Fe5Co2 [I4/mmm, no. 139]; r²SCAN; average Bader charge of Fe 0.05 e; average Bader charge of Co -0.13 e
UNb3O10 [Fddd, no. 70]; r²SCAN+U; average Bader charge of U 2.87 e; average Bader charge of Nb 2.94 e; average Bader charge of O -1.17 e
Na2Sc2ZrS6 [C2/m]; r²SCAN; average Bader charge of Na 0.87 e; average Bader charge of Sc 1.88 e; average Bader charge of Zr 2.23 e; average Bader charge of S -1.29 e
Ti2MnCo [Fm-3m, no. 225]; r²SCAN; average Bader charge of Ti 1.25 e; average Bader charge of Mn -1.04 e; average Bader charge of Co -1.46 e
Hf4RhIr2 [R-3m]; r²SCAN; average Bader charge of Hf 1.62 e; average Bader charge of Rh -1.30 e; average Bader charge of Ir -2.60 e
Y4CuS3 [Cmmm, no. 65]; r²SCAN; average Bader charge of Y 1.71 e; average Bader charge of Cu -1.93 e; average Bader charge of S -1.64 e
CuTa2O6 [Immm, no. 71]; r²SCAN+U; average Bader charge of Cu 1.24 e; average Bader charge of Ta 3.07 e; average Bader charge of O -1.23 e
Eu3InO [Pm-3m]; r²SCAN+rVV10; average Bader charge of Eu 1.15 e; average Bader charge of In -1.96 e; average Bader charge of O -1.47 e
Ta3VSe6 [P6322, no. 182]; r²SCAN; average Bader charge of Ta 1.47 e; average Bader charge of V 1.29 e; average Bader charge of Se -0.95 e
SrPbGeO5 [C2/c, no. 15]; r²SCAN; average Bader charge of Sr 1.67 e; average Bader charge of Pb 2.21 e; average Bader charge of Ge 2.42 e; average Bader charge of O -1.26 e
Cs2NiBr5 [I4mm, no. 107]; r²SCAN+U+rVV10; average Bader charge of Cs 0.85 e; average Bader charge of Ni 0.94 e; average Bader charge of Br -0.53 e
Na2LiFeN2 [Ibam, no. 72]; r²SCAN+rVV10; average Bader charge of Na 0.62 e; average Bader charge of Li 0.85 e; average Bader charge of Fe 1.12 e; average Bader charge of N -1.60 e
Bi2O2(C4O4) [C2/m, no. 12]; r²SCAN+rVV10; average Bader charge of Bi 1.99 e; average Bader charge of C 0.87 e; average Bader charge of O -1.25 e
Bi8Ti4O21 [C2, no. 5]; r²SCAN; average Bader charge of Bi 2.07 e; average Bader charge of Ti 2.31 e; average Bader charge of O -1.23 e
La3Fe4Al2 [C2/m, no. 12]; r²SCAN; average Bader charge of La 1.17 e; average Bader charge of Fe -1.10 e; average Bader charge of Al 0.45 e
BaMgSnSb2 [Cmc21, no. 36]; r²SCAN+rVV10; average Bader charge of Ba 1.31 e; average Bader charge of Mg 1.53 e; average Bader charge of Sn 0.23 e; average Bader charge of Sb -1.54 e